First-principles data

| Crystal | Case | Method | Remark | Deformation energy of the surface [eV] | Interaction energy of the deformed adsorbate and surface [eV] | Nonlocal dispersion term of the adsorption energy [eV] | Zero-point energy change on adsorption [eV] | Highest harmonic wavenumber of the adsorbate [cm-1] |
|---|---|---|---|---|---|---|---|---|
| atomic Cl adsorbed on α-cristobalite SiO2(101) with 4.9 Si-H per nm² | coverage 0.61 per nm² | r2SCAN+rVV10 | at best metastable, as a reacted form is lower in r2SCAN+rVV10 | 0.48 | -1.09 | -0.08 | 0.02 | 150 |